DFT results

r2SCAN+rVV10 shifted to the HSE06 gap gives C₁₄H₈Cd₃N₁₀S₆ [P-1] a n(0) of 1.86, a high-frequency dielectric constant of 3.45, a 589 nm refractive index of 1.91, a long-wavelength birefringence of 0.452, an optical anisotropy Δn (589 nm) of 0.495 and a V_d of 23.
r2SCAN shifted to the HSE06 gap gives Sr₄MnN₄ [Pnma] a n(0) of 2.36, a high-frequency dielectric constant of 5.59, a 589 nm refractive index of 2.41, a long-wavelength birefringence of 0.176, an optical anisotropy Δn (589 nm) of 0.098 and a photon energy hν at the 1 per micron onset of direct absorption of 1.86 eV.
r2SCAN+rVV10 shifted to the HSE06 gap predicts that Rb₃CuTe₂ [R-3c] has a n(0) of 1.95, a high-frequency dielectric constant of 3.81, a 589 nm refractive index of 2.07, a long-wavelength birefringence of 0.219, an optical anisotropy Δn (589 nm) of 0.279 and a V_d of 10.
r2SCAN shifted to the HSE06 gap gives K4Nb8SiO18(PO4)4 [P-4m2] a n(0) of 1.94, a high-frequency dielectric constant of 3.78, a 589 nm refractive index of 2.01, a long-wavelength birefringence of 0.170, an optical anisotropy Δn (589 nm) of 0.200 and a V_d of 21.
r2SCAN shifted to the HSE06 gap gives Cs₂BaPa₂O₇ [I4/mmm] a n(0) of 1.89, a high-frequency dielectric constant of 3.58, a 589 nm refractive index of 1.92, a long-wavelength birefringence of 0.049, an optical anisotropy Δn (589 nm) of 0.050 and a V_d of 40.
r2SCAN+rVV10 shifted to the HSE06 gap gives Cs₂NpSnS₄ [P2/m] a n(0) of 2.55, a high-frequency dielectric constant of 6.48, a 589 nm refractive index of 2.61, a long-wavelength birefringence of 0.411, an optical anisotropy Δn (589 nm) of 0.300 and a photon energy hν at the 1 per micron onset of direct absorption of 1.36 eV.
r2SCAN shifted to the HSE06 gap gives Ba2GdTaO6 [Fm-3m] a n(0) of 2.02, a high-frequency dielectric constant of 4.06, a 589 nm refractive index of 2.06, a V_d of 36, a photon energy hν at the 1 per micron onset of direct absorption of 4.91 eV and a theoretical excess of the optical onset over the energy gap of 0.04 eV.
r2SCAN+rVV10 shifted to the HSE06 gap gives C₆H₄BrNO [P2₁/c] a n(0) of 1.82, a high-frequency dielectric constant of 3.30, a 589 nm refractive index of 1.87, a long-wavelength birefringence of 0.485, an optical anisotropy Δn (589 nm) of 0.539 and a V_d of 21.
r2SCAN+rVV10 shifted to the HSE06 gap predicts that CsLaMgTe3 [Cmcm] has a n(0) of 2.37, a high-frequency dielectric constant of 5.63, a 589 nm refractive index of 2.60, a long-wavelength birefringence of 0.117, an optical anisotropy Δn (589 nm) of 0.194 and a photon energy hν at the 1 per micron onset of direct absorption of 2.67 eV.
r2SCAN+rVV10 shifted to the HSE06 gap predicts that Cs₂BaU₂Se₇ [I4/mmm] has a n(0) of 2.64, a high-frequency dielectric constant of 6.99, a 589 nm refractive index of 2.66, a long-wavelength birefringence of 0.042, an optical anisotropy Δn (589 nm) of 1.160 and a photon energy hν at the 1 per micron onset of direct absorption of 1.65 eV.
r2SCAN+rVV10 shifted to the HSE06 gap predicts that GdI₃ (gadolinium(III) iodide) [R-3] has a n(0) of 2.02, a high-frequency dielectric constant of 4.09, a 589 nm refractive index of 2.09, a long-wavelength birefringence of 0.025, an optical anisotropy Δn (589 nm) of 0.032 and a V_d of 21.
r2SCAN shifted to the HSE06 gap gives Bi₂CuRuO₆ [P2₁/c] a n(0) of 3.22, a high-frequency dielectric constant of 10.3, a long-wavelength birefringence of 0.843, an optical anisotropy Δn (589 nm) of 2.991, a photon energy hν at the 1 per micron onset of direct absorption of 1.66 eV and a theoretical excess of the optical onset over the energy gap of 0.18 eV.